First-principles data

We ran DFT-r2SCAN on Ti4ZnInO2 (P-6m2, hexagonal) (under biaxial strain of +2.4% in the (10-10) plane, other dimensions fixed) and found that its ⟨d_NN⟩ is 2.316 Å, its distance from zinc to the closest atom in its first coordination shell is 2.832 Å and its longest center-to-vertex distance in the Zn coordination polyhedron is 3.089 Å.
We ran r2SCAN+rVV10 on Ni2Ge3O8 (C2/m, monoclinic) and found that its mean atomic volume is 10.0 A^3/atom.
We ran optB88-vdW on Na2Rh (Fm-3m, cubic) and found that its magnetic moment per atom is 0.24 μB/atom.
When Cd4ZnTe5 (I-4m2, tetragonal) is calculated with PET-OMat-S+D3(BJ) (machine-learned potential), the mean atomic volume is 33.3 A^3/atom.
We ran revM11 on La2NbAsO8 (I-4m2, tetragonal) (+2% (100) biaxial strain) and found that its computed E_g^dir is 11.57 eV.
We ran evGW0@PBEsol on K2AgYI6 (R3, rhombohedral) and found that its computed electronic band gap is 4.44 eV.
When Pb2GeSiO8 (C2/m) (on the lattice of Sn2GeSiO8) is calculated with DFT-r2SCAN (remark: doubtful: a control may not isolate what it is meant to, or may not be quite as described), the static dielectric constant ε_0 is 15.9.
We ran r2SCAN+rVV10+SOC on GaB4As3PSb (P1) and found that its E_f is -0.07 eV/atom.